Formula, System, Method, Defect acceptor ionization energy EA − EV calculated with HSE06 [eV], Depth of the deepest CTL from the closest band edge (HSE06 hybrid functional) [eV]
orthorhombic GeS, substitutional vanadium impurity at the Ge site, the study of a defect in HSE06 (with r2SCAN+rVV10's lattice and size correction), 1.65, 0.04